Computed values

ωB97M-V//r²SCAN+rVV10 predicts that EtNH2 adsorbed on hydroxylated monoclinic ZrO2(-111), with 4.5 bridging OH per nm² (undissociated, 0.75 molecules/nm²) (remark: not checked against measurements) has an electronic adsorption energy ΔE_ads, exothermic negative of -1.41 eV.

RPA+rSE@PBEsol//r²SCAN+rVV10 predicts that H2S on Si(100)-(2×1) bearing an OH–H pair on every dimer in the same-side (non-alternating) arrangement along the row (undissociated, 0.85 molecules/nm²) (remark: not checked against measurements) has an electronic adsorption energy ΔE_ads, exothermic negative of -0.42 eV.

r²SCAN+rVV10 predicts that OH adsorbed on fluorinated bixbyite Y2O3(111), with 3.1 bridging F per nm² (coverage 0.52 per nm², intact) (remark: not checked against measurements; the gap nearly closes, so it's sensitive to the cell and method; a bond of the surface opens) has an electronic adsorption energy ΔE_ads, exothermic negative of -1.97 eV.

RPBE//rev-vdW-DF2 predicts that adsorbed HCOOH on Mo(110) with preadsorbed CH2CHCH2 at 2.7 per nm² (1.12 nm² surface supercell) (remark: the same calculation in rev-vdW-DF2 missed its lab check on clean surfaces) has an adsorbate binding energy (negative = attractive) of -0.20 eV and a change in adsorption energy relative to the clean surface (positive = weaker binding) of 0.47 eV.

rev-vdW-DF2//r²SCAN+rVV10 predicts that pyridine adsorbed on amorphous InGaZnO4 with 6.9 OH per nm² (undissociated, 0.86 molecules/nm²) (remark: not checked against measurements; one small patch, and a learned potential made the glass; the surface is metastable, as it has a lower form; a bond of the surface opens) has an electronic adsorption energy ΔE_ads, exothermic negative of -1.01 eV.

RPBE//rev-vdW-DF2 gives CoCp2 adsorbed on Co/Si-terminated CoSi(100) precovered with 20.5 Co per nm² (1.56 nm² cell) (remark: the same calculation in rev-vdW-DF2 missed its lab check on clean surfaces; may include the slab's own magnetism; it may split as it lands) an adsorbate binding energy (negative = attractive) of -0.28 eV and a change in adsorption energy relative to the clean surface (positive = weaker binding) of 0.02 eV.

HSE06-D3//r²SCAN+rVV10 predicts that AlMe2Cl adsorbed on bare amorphous Al2O3 (undissociated, 0.90 molecules/nm²) (remark: not checked against measurements; one small patch, and a learned potential made the glass; counts from the monomer, though the vapour can be largely dimers; at best metastable, as a reacted form is lower in r2SCAN+rVV10) has an electronic adsorption energy ΔE_ads, exothermic negative of -2.95 eV.

r²SCAN+rVV10//rev-vdW-DF2 gives O2 on the mixed nickel/silicon-terminated NiSi (111) surface (remark: the same calculation in rev-vdW-DF2 missed its lab check) an adsorbate binding energy (negative = attractive) of -3.17 eV and a ΔE_form (ref. H2O(g) and H2(g)) of 1.80 eV.

optB88-vdW//rev-vdW-DF2 predicts that cod adsorbed on Rh(111) (cod: 1,5-cyclooctadiene) (remark: the same calculation in rev-vdW-DF2 missed its lab check) has an adsorbate binding energy (negative = attractive) of -1.95 eV and a ΔE_form (ref. CH4(g) and H2(g)) of 6.17 eV.

rev-vdW-DF2//r²SCAN+rVV10 predicts that atomic I adsorbed on α-cristobalite SiO2(101) with 4.9 single silanols per nm² (θ = 0.61 nm⁻²) (remark: the same calculation in r2SCAN+rVV10 missed its lab check) has an electronic adsorption energy ΔE_ads, exothermic negative of -0.37 eV and an adsorption energy with respect to 1/2 I2(g) of 0.75 eV.

rev-vdW-DF2 gives 1,3-dimethylimidazol-2-ylidene adsorbed on W(110), with half a layer of O in threefold hollows (2×1) (undissociated, 0.88 molecules/nm²) (remark: not checked against measurements) an electronic adsorption energy ΔE_ads, exothermic negative of -1.75 eV.

RPA+rSE@PBEsol//r²SCAN+rVV10 gives the CO/monoclinic HfO2(-111) adsorption system, bare surface (undissociated, 0.76 molecules/nm²) (remark: not checked against measurements) an electronic adsorption energy ΔE_ads, exothermic negative of -0.61 eV.

HSE06-D3//r²SCAN+rVV10 predicts that AlMe3 adsorbed on amorphous Si3N4 with 4.3 NH2 and 4.3 NH per nm² (undissociated, 0.86 molecules/nm²) (remark: not checked against measurements; one small patch, and a learned potential made the glass; counts from the monomer, though the vapour can be largely dimers; the surface is metastable, as it has a lower form) has an electronic adsorption energy ΔE_ads, exothermic negative of -1.79 eV.

rev-vdW-DF2//r²SCAN+rVV10 gives fluorinated wz-ZnO(10-10) (11.9 F/nm²) with adsorbed O3 (undissociated, 0.75 molecules/nm²) (remark: not checked against measurements; the surface is metastable, as it has a lower form) an electronic adsorption energy ΔE_ads, exothermic negative of -0.38 eV.

ωB97M-V//r²SCAN+rVV10 predicts that Zr(NEtMe)4 adsorbed on bare bixbyite In2O3(111) (coverage 0.56 per nm², intact) (remark: not checked against measurements) has an electronic adsorption energy ΔE_ads, exothermic negative of -3.45 eV.

optB88-vdW//rev-vdW-DF2 gives Al(EtCp)Cl2 adsorbed on Al/Co-terminated CoAl(110) (remark: the same calculation in rev-vdW-DF2 missed its lab check) an adsorbate binding energy (negative = attractive) of -3.06 eV and a formation energy w.r.t. Al(s) + CH4(g) + HCl(g) + H2(g) of 1.42 eV.

optB88-vdW//rev-vdW-DF2 predicts that TiI3* on Si-terminated TiSi(210) (cell axes b < c < a) (remark: the same calculation in rev-vdW-DF2 missed its lab check) has an adsorbate binding energy (negative = attractive) of -3.71 eV and a formation energy relative to Ti(s), HI(g) and H2(g) of -6.33 eV.

rev-vdW-DF2 gives dicobalt hexacarbonyl tert-butylacetylene adsorbed on Ru(0001), with a quarter layer of O in hcp hollows (2×2) (undissociated, 0.57 molecules/nm²) (remark: not checked against measurements; partly dissociated, with a bond stretched by over 18%; at best metastable, as a reacted form is lower in r2SCAN+rVV10; a bond of the surface opens) an electronic adsorption energy ΔE_ads, exothermic negative of -3.28 eV.

rev-vdW-DF2 predicts that CH3CCH adsorbed on Al-terminated RuAl(100) (remark: this method missed its lab check; the program warned about an electronic state) has an adsorbate binding energy (negative = attractive) of -1.65 eV and a ΔE_form (ref. CH4(g) and H2(g)) of 3.18 eV.

r²SCAN+rVV10 predicts that SiMe3Cl adsorbed on bare RuO2(110) (coverage 0.85 per nm², intact) (remark: this method missed its lab check; the slab's magnetism is unchecked; the slab's magnetism is probably much exaggerated; at best metastable, as a reacted form is lower in r2SCAN+rVV10) has an electronic adsorption energy ΔE_ads, exothermic negative of -1.44 eV.

r²SCAN+rVV10//rev-vdW-DF2 gives CH3CH(CH3)NCCH2 adsorbed on Al/Ni-terminated NiAl(110) (remark: the same calculation in rev-vdW-DF2 missed its lab check) an adsorbate binding energy (negative = attractive) of -2.13 eV and a formation energy (gas-phase references: CH4, NH3, H2) of 4.77 eV.

HSE06-D3//r²SCAN+rVV10 gives HF adsorbed on diamond(100)-(2×1), with one H on each dimer atom (coverage 0.99 per nm², intact) (remark: not checked against measurements) an electronic adsorption energy ΔE_ads, exothermic negative of -0.11 eV.

optB88-vdW//rev-vdW-DF2 gives Al(CH3)2I adsorbed on Al-terminated Al3Ti(110) (remark: the same calculation in rev-vdW-DF2 missed its lab check; an adsorbate has partly split; some starts fell apart, so it may be short-lived) an adsorbate binding energy (negative = attractive) of -1.30 eV and a formation energy w.r.t. Al(s) + CH4(g) + HI(g) + H2(g) of -1.23 eV.

r²SCAN+rVV10//rev-vdW-DF2 gives adsorbed IrF6 on Ir(111) with preadsorbed CH3 at 5.8 per nm² (1.03 nm² surface supercell) (remark: the same calculation in rev-vdW-DF2 missed its lab check on clean surfaces) an adsorbate binding energy (negative = attractive) of -3.32 eV and a change in adsorption energy relative to the clean surface (positive = weaker binding) of -0.41 eV.

vdW-DF2 gives CH4 adsorbed on bare Co(0001) (coverage 1.19 per nm², intact) (remark: the same calculation in r2SCAN+rVV10 missed its lab check) an electronic adsorption energy ΔE_ads, exothermic negative of -0.12 eV.

optB88-vdW//rev-vdW-DF2 gives AlClI2 adsorbed on Al-terminated γ-TiAl(110) (remark: the same calculation in rev-vdW-DF2 missed its lab check) an adsorbate binding energy (negative = attractive) of -2.21 eV and a formation energy w.r.t. Al(s) + HCl(g) + HI(g) + H2(g) of -5.26 eV.

r²SCAN+rVV10 predicts that atomic Cl adsorbed on GaAs(100)-(2×2), ending in As dimers with one H each (θ = 0.78 nm⁻²) (remark: not checked against measurements; a bond of the surface opens) has an electronic adsorption energy ΔE_ads, exothermic negative of -2.17 eV and an adsorption energy with respect to 1/2 Cl2(g) of -0.86 eV.

r²SCAN+rVV10 predicts that CF2 on NH-terminated TiN(111), with 1 ML NH in the next-layer N sites (undissociated, 1.08 molecules/nm²) (remark: not checked against measurements; an idealized termination; at best metastable, as a reacted form is lower in r2SCAN+rVV10) has an electronic adsorption energy ΔE_ads, exothermic negative of -1.43 eV.

r²SCAN+rVV10 predicts that acetylacetone (enol) adsorbed on bare Cu2O(111) (coverage 0.81 per nm², intact) has an electronic adsorption energy ΔE_ads, exothermic negative of -1.45 eV.

RPBE-D3//r²SCAN+rVV10 predicts that SiH2(NMe2)2 adsorbed on bare anatase TiO2(101) (undissociated, 0.86 molecules/nm²) (remark: not checked against measurements; partly dissociated, with a bond stretched by over 18%) has an electronic adsorption energy ΔE_ads, exothermic negative of -1.37 eV.

rev-vdW-DF2 gives atomic N adsorbed on bare cubic TaN(100), distorted (θ = 0.65 nm⁻²) (remark: the same calculation in r2SCAN+rVV10 missed its lab check; the thin slab distorts; the surface is metastable, as it has a lower form; a bond of the surface opens) an electronic adsorption energy ΔE_ads, exothermic negative of -5.15 eV and an adsorption energy with respect to 1/2 N2(g) of 0.01 eV.

r²SCAN+rVV10 predicts that Hf(OEt)4 adsorbed on Si0.5Ge0.5(100)-(2×1), with one H on each dimer atom (coverage 0.41 per nm², intact) (remark: not checked against measurements; one random arrangement of the alloy; counts from the monomer, though the vapour can be largely dimers; at best metastable, as a reacted form is lower in r2SCAN+rVV10) has an electronic adsorption energy ΔE_ads, exothermic negative of -0.71 eV.